DFT results

Calculations on the (111) face of Cu3Ga4LiS8 (space group P-4) with r²SCAN (remark: may be polar) yield a specific surface energy of 0.76 J/m2.

With r²SCAN, we obtain for Ba3RhAs3 (space group Cmcm) (remark: the magnetic order is undecided) a maximum atomic magnetic moment μ_max of 0.36 μB, a spontaneous magnetization of 0.00 T, a magnitude of the spin polarisation of the Fermi-level density of states of 0.00 % and an energy gain of the FM state over the most stable alternative spin configuration of -1 meV per magnetic atom.